First-principles data

clean TiN(100) slab, C atom (bonded to 3 H and Si; one of 2 alike) of intact adsorbed SiMe2(NMe2)2, surface coverage 0.86 nm⁻² by r²SCAN ΔSCF on r²SCAN+rVV10 geometries (remark: its lab check passed, but had no case like this; the hole is probably overscreened in this small cell) => C 1s XPS peak position on a Fermi-referenced binding-energy scale calibrated with one measured line 285.92 eV
amorphous In2O3, O atom (bonded to 3 In; 3.93 Å from the defect) at interstitial H (charge -1; as H on metal; nearest metals In at 1.9 Å, In at 2.0 Å, In at 2.9 Å, In at 3.0 Å and In at 3.2 Å) by r2SCAN (remark: such values missed their lab check; a learned potential made the glass; usually not the lowest form at this charge) => C_Q(¹⁷O) 5.22 MHz, EFG asymmetry parameter η 0.38